Simulation summary

palladium germanide Pd₅Ge (No. 12) by PET-OMat-S (machine-learned potential) → lowest optical phonon at the zone centre (negative if imaginary) 67.77 cm⁻¹
Ba2SeH2 (I4/mmm), -0.5% biaxial strain in the (100) plane by HSE06 → lowest optical phonon at the zone centre (negative if imaginary) 71.83 cm⁻¹
Al₄NPAs₂ (No. 111), +1% (001) biaxial strain by r2SCAN → lowest optical phonon at the zone centre (negative if imaginary) 120.3 cm⁻¹
V₄Cr intermetallic (No. 166), under 12 GPa pressure by r2SCAN → lowest optical phonon at the zone centre (negative if imaginary) 236.0 cm⁻¹
NbTaO₂Br₄I₂ (No. 8), uniaxial strain ∥ [001]: +1.6% by SevenNet-0+D3(BJ) (machine-learned potential) → lowest optical phonon at the zone centre (negative if imaginary) -108.2 cm⁻¹
La2Se3 (R-3c) by PBEsol → lowest optical phonon at the zone centre (negative if imaginary) 44.10 cm⁻¹, mean electronic relative permittivity 6.917, long-wavelength refractive index (mean over directions) 2.630, birefringence (extraordinary less ordinary index) -0.037
sodium bromide NaBr (No. 136) by r2SCAN → lowest optical phonon at the zone centre (negative if imaginary) 12.36 cm⁻¹, mean electronic relative permittivity 2.181, long-wavelength refractive index (mean over directions) 1.477, birefringence (extraordinary less ordinary index) -0.001; vs lab value: NaBr (Fm-3m): refractive index = 1.64 (single crystal, at 589.3 nm); NaBr (NaCl type, Fm-3m): electronic permittivity = 2.62
cadmium mercury zinc selenide CdHgZn₅Se₇ (No. 160) by PBEsol → lowest optical phonon at the zone centre (negative if imaginary) 19.52 cm⁻¹